DFT results

Formula, System, Method, Remark, Adsorption energy (negative if bound) [eV]
"CO2 adsorbed on fluorinated monoclinic HfO2(001), with 7.6 bridging F per nm²", "coverage 0.95 per nm², intact", RPBE-D3//r²SCAN+rVV10, "not checked against measurements; one of several forms of this termination; the surface is metastable, as it has a lower form", -0.30